Computed values

| compound | symmetry | theory | remark | result |
|---|---|---|---|---|
| TaPt | P4/mmm | r²SCAN | - | lattice constant a 2.804 Å; lattice constant c 4.102 Å; density 19.36 g/cm³; mean distance to the nearest neighbour 2.804 Å; mean distance from Ta to its 12 nearest neighbours 2.836 Å |
| Mo2OF8 | C2/m | r2SCAN+rVV10 | doubtful: two programs disagree under rVV10 | lattice constant a 5.852 Å; β of the conventional cell 91.17 ° |